Simulation summary

Formula & System & Method & Remark & Fermi-level-independent charge state in the band gap of amorphous InGaZnO4 [e] \\
\hline
an O vacancy with added H and F near the interface of amorphous SiO2 on amorphous InGaZnO4 (model 2) & 2.3 Å into the amorphous InGaZnO4 from interface 1 & HISS & one site in one model; shallow levels aren't counted & 2 \\